Calculated properties

formula & case & method & shortest F-Al distance [Å] & expansion normal to the boundary, relative to the clean one [Å] \\
\hline
F at the Σ5 (310)[001] symmetric tilt grain boundary in fcc Al & sitting substitutionally on Al positions, solute excess counted as 0.99 solute atoms per nm² & r²SCAN & 1.82 & -0.01 \\